We ran PBEsol on In2Al2GaAs5 in C2 and found that its harmonic mean of the directional hole effective masses is 0.113 mₑ and its energy of mixing ΔE_mix (reference states: In2Ga3As5 and In2Al3As5, both in space group C2) is 1.095 meV/atom.
We ran LDA on the (10-10) surface of Nb2CN in R-3m (3.6 Å film) and found that its density of electronic states g(E) within roughly 0.2 eV on either side of the Fermi level is 0.515 states/eV per atom.
We ran r2SCAN on a C substitutional on N (CN) in Ga4PN3 in P-43m (sublattice concentration 1/12) and found that its substitution energy E_sub is 2.73 eV.
We ran PET-OMat-S+D3(BJ) (machine-learned potential) on a neutral Cu interstitial in Al3BN4 in Cmc21 (32-atom cell, from the pure elements) and found that its E_form is 5.35 eV.
When Ta6AuSb in Pm-3 is calculated with SevenNet-0 (machine-learned potential), the highest Gamma-point phonon wavenumber of the calculated cell is 171.1 cm-1.
We ran PBE0@PBE on a C substitutional on N (CN) (site 4 of 4) in Hf3Zr3N4O6 in Cm (12.5% C doping) and found that its calculated widest band gap in the vicinity of the Fermi level is 2.513 eV, its calculated energy gap between occupied and unoccupied states is 1.498 eV, its total magnetization of the cell is 1 Bohr magnetons and its largest on-site spin moment is 0.173 Bohr magnetons.
We ran rev-vdW-DF2 on WSeTe in Pnnm and found that its lattice parameter a is 5.889 Å, its lattice constant b is 13.77 Å and its cell length c is 3.418 Å.
We ran PET-MAD-S 1.6 (machine-learned potential) on a (100)-oriented surface of AgCuAu2Sn2 in Immm (6.1 Å thick) and found that its surface energy is 0.80 J/m².
When Ba3CaTi4O12 in Im-3m is calculated with r2SCAN, the electron effective mass m* is 0.62 mₑ.
When Tl4SeS3 in Fmm2 is calculated with rev-vdW-DF2, the ΔEf is -0.32 eV per atom.
When cesium cadmium fluoride (CsCdF3) in R-3m (+3% biaxial strain in the (111) plane, indexed on the ordered cell) is calculated with r2SCAN, the calculated widest band gap in the vicinity of the Fermi level is 3.886 eV and the calculated energy gap between occupied and unoccupied states is 3.886 eV.
When a Sn substitutional on In (SnIn) in indium(III) phosphide (InP) in I-4m2 (+2% biaxial strain in the (001) plane, 1/16 doping) is calculated with PBE (remark: doubtful: it includes the strain energy of another functional's geometry), the substitution energy E_sub is 0.82 eV.